Formula  Symmetry  Functional  Resistivity times mean free path along worst axis [×10⁻¹⁶ Ω m²]  Spin polarisation of current [%]
monoclinic Pt6PdNi8  C2/m, monoclinic  r2SCAN meta-GGA  12.4  52